DFT results

According to GGA-PBE, K3Fe2O4Cl [C222, orthorhombic] has a cell volume per atom of 23 Å^3/atom. At the GGA-PBE level, AgO [I41/a, tetragonal] shows a net spin moment of 0.0 μB per atom.